With r2SCAN+rVV10, we obtain for one HCl molecule in amorphous SiOC (9 at.% C, no H, modeled as Si$_{42}$C$_{10}$O$_{64}$) (at one cell's lowest site, centred 3.31 Å from the nearest atom of the undisturbed glass, closest contact H to O 2.15 Å) (remark: not checked against measurements; the glass is a bond-switching model; for the intact gas, which may also react with the glass) an incorporation energy relative to the isolated gas species (negative if bound) of -0.48 eV and an E$_{sol}$(with ZPE) − E$_{sol}$(without ZPE) of 0.04 eV.
Calculations on one Ne atom in borophosphosilicate glass with three B and two P to 14 Si (modelled as Si28B6P4O75) (at one cell's lowest site, centred 3.09 Å from the nearest atom of the undisturbed glass, closest contact Ne to O 3.09 Å) with PBE0-D3(BJ) on r2SCAN+rVV10 geometries (remark: not checked against measurements; the glass is a bond-switching model) yield an incorporation energy relative to the isolated gas species (negative if bound) of -0.08 eV.
With r2SCAN meta-GGA, we obtain for a cobalt-on-nitrogen substitution in TiN [Fm$\bar{3}$m] (rich limits set by the pure elements or spontaneous vacancies, ignoring other compounds) (remark: not checked against measurements) a heat of solution of bulk cobalt at the Ti-rich limit of 3.14 eV and a heat of solution of bulk cobalt at the N-rich limit of 5.36 eV.
Calculations on one He atom in amorphous Si2N2O (at one cell's lowest site, centred 2.58 Å from the nearest atom of the undisturbed glass, closest contact He to O 2.60 Å) with r2SCAN+rVV10 (remark: not checked against measurements; a learned potential made the glass) yield an incorporation energy relative to the isolated gas species (negative if bound) of 0.02 eV and an E$_{sol}$(with ZPE) − E$_{sol}$(without ZPE) of 0.04 eV.
Calculations on Mn on Al's site in Al3Sc [Pm-3m] (rich limits set by the pure elements or spontaneous vacancies, ignoring other compounds) with optB86b-vdW on r2SCAN geometries (remark: not checked against measurements) yield a heat of solution of bulk manganese at the Al-rich limit of 0.58 eV and a heat of solution of bulk manganese at the Sc-rich limit of -0.06 eV.
With r2SCAN meta-GGA, we obtain for interstitially incorporated Cu in amorphous Al$_2$SiO$_5$ (charge -1, Fermi level at mid-gap, mean over cells' lowest sites) (remark: not checked against measurements; a learned potential made the glass) a solution energy with respect to elemental bulk Cu of 3.32 eV and a solution energy referenced to the isolated Cu atom of -0.58 eV.
Calculations on Ge_i in CDO (SiCOH), CH3/Si = 2/3 (charge 0, mean over cells' lowest sites) with r2SCAN meta-GGA (remark: not checked against measurements; the glass is a bond-switching model) yield a solution energy with respect to elemental bulk Ge of 1.90 eV and a solution energy referenced to the isolated Ge atom of -1.98 eV.
Calculations on interstitially incorporated Bi in amorphous Al$_2$O$_3$ (charge +2, Fermi level at mid-gap, mean over cells' lowest sites) with r2SCAN+rVV10 on r2SCAN geometries (remark: not checked against measurements; a learned potential made the glass) yield a solution energy with respect to elemental bulk Bi of 2.97 eV and a solution energy referenced to the isolated Bi atom of 0.43 eV.